Simulation summary

transition-state theory on optB88-vdW//r2SCAN+rVV10 gives bis(cyclopentadienyl)dimethylhafnium adsorbed on a full inhibitor layer of (dimethylamino)trimethylsilane (bound by SiMe3(NMe2) + H* → SiC3H9* + C2H7N; 2.8 per nm²) on a-SiO2 with a surface OH coverage of 4.1 per nm² (1.45 nm² cell, gas at 10 Pa) (remark: not checked against measurements; one patch of a glass that a learned potential made; the slab has a lower form; with estimated vibrations) a lg θeq for molecular adsorption at 250 °C, with no reactions considered of -7.1.